Simulation summary

At the PBEsol level, ZnPbSSe (P3m1) shows an electron effective mass of 0.18 m_e. At the rVV10 level, GaBi<sub>3</sub>Se<sub>6</sub> (R3m) shows a volume of 28.1 Å³/atom.